First-principles data

Crystal & System & Functional & Remark & Zn incorporation energy (source: wurtzite ZnO, sink: monoclinic HfO₂) [eV per Zn] & ΔE_vac(doped) − ΔE_vac(undoped), both taken as the originally higher-E_vac face minus the originally lower one [eV] \\
\hline
vacuum-separated Hf₀.₅Zr₀.₅O₂ (100) slab containing 6 cation planes and constructed from the non-centrosymmetric orthorhombic structure (space group Pca2_1) & polar axis c, Hf and Zr in alternate planes, 1×2 cell, bare, doped with 1 Zn for Hf and 1 O vacancy per 51 Å² cell, dopants in the second cation layer at the face with the lower vacuum level before doping & r²SCAN on r²SCAN+rVV10 geometries & not checked against measurements & 1.030 & -0.40 \\